Computed values

According to DFT-r2SCAN, C14 Ge1 Sn1 Ta15 in P-3m1 has a volume of 12.1 Å³ per atom.

At the r2SCAN+rVV10 level, Cd1 Se2 Zn1 in P-4m2 shows a volume of 25.3 Å³ per atom.